Calculated properties

When YPtAuAg (I-4m2) (-0.5% uniaxial strain along [001]) is calculated with DFT (r2SCAN), the lowest optical phonon at the zone centre (negative if imaginary) is 86.89 cm⁻¹.
When HfTaO4 (I4_1md) is calculated with OFR2, the density of states within about 0.4 eV of the Fermi level is 0.478 states/eV per atom.
When CaZn3SeTe3 (R3m) is calculated with DSH, the computed smallest direct gap is 2.801 eV.
When CdMn2ZrO6 (R3) is calculated with DFT (r2SCAN), the hole mass (harmonic mean over directions) is 0.637 m_e and the largest spin moment on one atom is 4.087 μB.
We ran PET-OMat-S (machine-learned potential) on W6Ge2P (P-62m) and found that its formation energy is 0.12 eV per atom.
We ran DFT (r2SCAN) on VTi2SiC4 (P3m1) (-1.5% uniaxial strain along [11-20]) and found that its lowest optical phonon at the zone centre (negative if imaginary) is 87.66 cm⁻¹.
When LaGaSe2 (P21) is calculated with MACE-MPA-0 (machine-learned potential), the lowest optical phonon at the zone centre (negative if imaginary) is 49.58 cm⁻¹.
We ran DFT (r2SCAN) on BeZn4Se3Te2 (Imm2) (-1% uniaxial strain along [010]) (remark: without LO-TO splitting) and found that its highest zone-center phonon frequency is 485 cm⁻¹.
We ran WC on SrLa (P4/nmm) (on the lattice of CaLa) (remark: doubtful) and found that its mean Fermi velocity is 2.046 10⁵ m/s.
When IrAlO4 (I4_1md) is calculated with DFT (r2SCAN), the formation energy is -1.88 eV per atom.
When Ge2MnSe4 (R-3m) is calculated with r2SCAN+rVV10 (remark: doubtful: two programs disagree under rVV10), the spin polarisation near the Fermi level is 49.22 %.
When Ti2Se (P6_3/mmc) is calculated with DFT-PBEsol, the density of states within about 0.2 eV of the Fermi level is 0.599 states/eV per atom, the Drude plasma energy (mean over directions) is 1.670 eV, the Drude plasma energy (in the basal plane) is 1.917 eV, the Drude plasma energy (along c) is 1.007 eV, the resistivity times mean free path, ρλ (mean over directions) is 32.35 10⁻¹⁶ Ω m² and the resistivity times mean free path, ρλ (in the basal plane) is 25.33 10⁻¹⁶ Ω m².